## CsNaBr2 (space group P4/nmm), +1.5% biaxial strain in the (001) plane
HSE06 hybrid DFT results
remark: doubtful
harmonic average of the effective mass of holes over crystal directions: 1.352 m0

## HBr phase III, biaxially strained by +2.4% in the (001) plane
r²SCAN+D3(BJ) results
harmonic average of the effective mass of holes over crystal directions: 1.319 m0
strain energy E$_{s}$: 0.542 meV per atom
average in-plane normal stress (+ tensile, − compressive): 0.219 GPa

## CoScNa$_{2}$O$_{4}$ (space group P2/m)
DFT (PBEsol) results
harmonic average of the effective mass of holes over crystal directions: 3.019 m0

## CsCl-type MgO
WC results
harmonic average of the effective mass of holes over crystal directions: 1.145 m0

## ZrAl$_{2}$BaO$_{6}$ (space group P2$_{1}$/c), biaxially strained by +2.4% in the (001) plane
DFT (PBEsol) results
remark: doubtful
harmonic average of the effective mass of holes over crystal directions: 1.654 m0

## Sb4SSe3Te2 (space group R3m), -1% biaxial strain in the (0001) plane
r²SCAN+D3(BJ) results
harmonic average of the effective mass of holes over crystal directions: 0.576 m0
strain energy E$_{s}$: 1.705 meV per atom
average in-plane normal stress (+ tensile, − compressive): -0.952 GPa

## CO2 (space group Pbcn)
HSE06+D3 results
remark: doubtful
harmonic average of the effective mass of holes over crystal directions: 3.472 m0

## hexagonal delafossite CuYO$_{2}$, biaxially strained by -1.5% in the (0001) plane
DFT-LDA results
remark: doubtful
harmonic average of the effective mass of holes over crystal directions: 1.573 m0

## Mg$_{3}$Pb$_{2}$S$_{4}$Se (space group R3m)
r2SCAN meta-GGA results
harmonic average of the effective mass of holes over crystal directions: 2.276 m0

## B1 BeO
r2SCAN meta-GGA results
harmonic average of the effective mass of holes over crystal directions: 0.973 m0
Voigt–Reuss–Hill shear modulus: 155.8 GPa
E$_{Hill}$: 390.0 GPa
elastic stiffness c11: 325.5 GPa
elastic stiffness c12: 229.9 GPa
experiment: BeO (P63mc): shear modulus 162 GPa, Young's modulus 380 GPa (ceramic, 298 K)

## Hf$_{2}$N$_{2}$Se (space group P6$_{3}$/mmc)
DFT (PBEsol) results
harmonic average of the effective mass of holes over crystal directions: 0.392 m0

## CdMgCa$_{4}$P$_{2}$As$_{2}$ (space group Cm), +1% (001) biaxial strain, out-of-plane dimension fixed
r2SCAN meta-GGA results
harmonic average of the effective mass of holes over crystal directions: 1.179 m0
strain energy E$_{s}$: 1.884 meV per atom
average in-plane normal stress (+ tensile, − compressive): 1.316 GPa

## SbAs$_{5}$S$_{3}$Se$_{6}$ (space group Cm), uniaxially strained by -3% along [100]
rev-vdW-DF2 results
remark: doubtful: the gap is so narrow that the bands may be inverted
harmonic average of the effective mass of holes over crystal directions: 0.257 m0

## ZnPb$_{5}$Se$_{5}$Te (space group P3)
r2SCAN meta-GGA results
harmonic average of the effective mass of holes over crystal directions: 0.339 m0

## Pb$_{4}$CdS$_{5}$ (space group I4/mmm), uniaxially strained by -1% along [100]
r2SCAN meta-GGA results
harmonic average of the effective mass of holes over crystal directions: 0.251 m0
strain energy E$_{s}$: 0.560 meV per atom
tension-positive uniaxial stress: -0.633 GPa

## La2ZnPtO6 (space group C2/m)
DFT (PBEsol) results
harmonic average of the effective mass of holes over crystal directions: 1.707 m0